Calculated properties

Calculations on the band of the antisymmetric Ga-N stretch of NH bonded to three Ga (mixed with the skeletal bend at NH bonded to three Ga; skeletal bend at Ga bonded to F and three N; 11 modes per cell) on GaN(10-10), with one F on each top Ga and one H on each top N (1.0 nm² cell) with r²SCAN+rVV10 (remark: less sure, as it couples to atoms that were held) yield a harmonic wavenumber of the band's lowest mode of 564 cm-1 and a harmonic wavenumber of the band's highest mode of 620 cm-1.
With r²SCAN+rVV10, we obtain for the band of the umbrella of CH3 bonded to Si (3 modes per cell) at the reacting site after the step SiMe3Cl → SiMe3* + Cl* on bare Si(100), with buckled dimers (p(2×2)) (1.2 nm² cell) (remark: the product may have lower forms) a harmonic wavenumber of the band's lowest mode of 1248 cm-1 and a harmonic wavenumber of the band's highest mode of 1265 cm-1.
With r²SCAN+rVV10, we obtain for the band of the antisymmetric C-H stretch of CH3 bonded to Si (16 modes per cell) on α-cristobalite SiO2(101) with 4.9 Si-CH3 per nm² (1.6 nm² cell) (remark: such values missed their lab check in r2SCAN+rVV10) a harmonic wavenumber of the band's lowest mode of 3106 cm-1 and a harmonic wavenumber of the band's highest mode of 3129 cm-1.
Calculations on the band of the bend of NH bonded to two Si (mixed with the antisymmetric Si-N stretch of NH bonded to two Si; 9 modes per cell) on β-Si3N4(0001) with 6.0 Cl and 6.0 NH per nm² (1.5 nm² cell) with r²SCAN+rVV10 (remark: such values missed their lab check in r2SCAN+rVV10) yield a harmonic wavenumber of the band's lowest mode of 1180 cm-1, a harmonic wavenumber of the band's highest mode of 1206 cm-1, a harmonic wavenumber (as seen by a field normal to the surface) of 1206 cm-1 and a harmonic wavenumber (as seen by a field parallel to the surface) of 1186 cm-1.